[r2SCAN] reduced-density amorphous InGaZnO4 (ρ = 5.53 g cm⁻³), Ga atom (bonded to 5 O; 3.24 Å from the defect) at an O vacancy (charge 0; the missing O was bonded to 3 In and 1 Ga; nearest metals In at 1.5 Å, Ga at 1.8 Å, In at 2.6 Å, In at 2.7 Å and Ga at 3.2 Å) (remark: not checked against measurements; a learned potential made the glass; includes a lasting rearrangement of the glass; with the core hole its sign may differ): initial-state chemical shift of the Ga 1s binding energy from its mean in the defect-free film = 0.39 eV, ΔE_B(Ga 1s, initial state) with respect to the same site in the defect-free cell = 0.18 eV